Q: What does DFT-LDA give for PdPtS2 (C2/m)?
A: The mean density of states in a window of roughly ±0.2 eV centred on E_F is 0.547 states/eV per atom.

Task: estimate the rVV10 result for NbTa (No. 221).
Answer: mean density of states in a window of roughly ±0.2 eV centred on E_F 1.494 states/eV per atom and mean Fermi velocity ⟨v_F⟩ 5.371 10⁵ m/s

Q: What does GGA-PBEsol give for Ti2CuAl (No. 123) (+1% biaxial strain in the (001) plane)?
A: The mean density of states in a window of roughly ±0.2 eV centred on E_F is 0.977 states/eV per atom.

Q: What does GGA-PBE give for CuTlO2 (No. 123) (at 12 GPa, started as P4/mmm) (remark: doubtful)?
A: The mean density of states in a window of roughly ±0.2 eV centred on E_F is 0.326 states/eV per atom.

Task: estimate the GGA-PBE result for CsCl-type SiRu (Pm-3m).
Answer: mean density of states in a window of roughly ±0.2 eV centred on E_F 0.148 states/eV per atom, direction-averaged Drude plasma frequency 5.701 eV and directionally averaged resistivity–mean free path product 16.93 10⁻¹⁶ Ω m²

Q: What does DFT-LDA give for a two-dimensional crystal of SnTiSe4?
A: The mean density of states in a window of roughly ±0.2 eV centred on E_F is 0.209 states/eV per atom.

Task: estimate the GGA-PBE result for CdIn2GeO6 (No. 187) (on the lattice of ZnIn2GeO6).
Answer: mean density of states in a window of roughly ±0.2 eV centred on E_F 0.091 states/eV per atom

Task: estimate the GGA-PBE result for CoNiAl2 (P4/mmm) (+1.5% shear strain between [100] and [001]).
Answer: mean density of states in a window of roughly ±0.2 eV centred on E_F 0.462 states/eV per atom, mean Fermi velocity ⟨v_F⟩ 4.871 10⁵ m/s, spin polarization near the Fermi level 19.30 %, largest local spin magnetic moment μ_spin 0.521 Bohr magnetons, strain-induced change in total energy 1.055 meV per atom and shear component of the stress tensor 1.889 GPa

Q: What does r2SCAN meta-GGA give for AlCu (No. 166)?
A: The mean density of states in a window of roughly ±0.2 eV centred on E_F is 0.294 states/eV per atom and the mean Fermi velocity ⟨v_F⟩ is 9.709 10⁵ m/s.

Task: estimate the DFT-LDA result for ZrNbS3Te (No. 156).
Answer: mean density of states in a window of roughly ±0.2 eV centred on E_F 0.757 states/eV per atom

Task: estimate the GGA-PBEsol result for HfTaB2 (No. 123) (on the lattice of HfTaC2).
Answer: mean density of states in a window of roughly ±0.2 eV centred on E_F 0.281 states/eV per atom, mean Fermi velocity ⟨v_F⟩ 8.343 10⁵ m/s, G_VRH 170.7 GPa, polycrystalline Young's modulus (Hill) 435.0 GPa, C11 528.6 GPa and C12 308.9 GPa

Task: estimate the GGA-PBEsol result for Hf2ZrTiN4 (No. 8) (-3% biaxial strain in the (010) plane).
Answer: mean density of states in a window of roughly ±0.2 eV centred on E_F 0.345 states/eV per atom and direction-averaged in-plane stress σ_ip (positive for tension) -18.02 GPa

Task: estimate the rev-vdW-DF2 result for WZrS3Se (No. 156).
Answer: mean density of states in a window of roughly ±0.2 eV centred on E_F 0.285 states/eV per atom

Task: estimate the GGA-PBEsol result for SnPbSi (No. 12).
Answer: mean density of states in a window of roughly ±0.2 eV centred on E_F 0.400 states/eV per atom

Q: What does GGA-PBE give for Sn4SiGe5 (No. 44) (+1.5% uniaxial strain along [010])?
A: The mean density of states in a window of roughly ±0.2 eV centred on E_F is 0.110 states/eV per atom, the strain-induced change in total energy is 1.479 meV per atom and the axial stress under uniaxial loading (tensile positive) is 1.103 GPa.

Task: estimate the r2SCAN meta-GGA result for TaNb3As2P2 (No. 8) (+2% biaxial strain in the (001) plane) (remark: doubtful).
Answer: mean density of states in a window of roughly ±0.2 eV centred on E_F 0.143 states/eV per atom